Computed values

Formula & System & Functional & Smallest bond length between F of the adsorbate and Rh of the surface [angstrom] & Longest Rh-F bond length in the adsorbate [angstrom] \\
\hline
RhF6 adsorbed on Rh(111) with a precoverage of 7.9 CO nm⁻² & supercell area of 1.01 nm² & rev-vdW-DF2 & 2.09 & 2.01 \\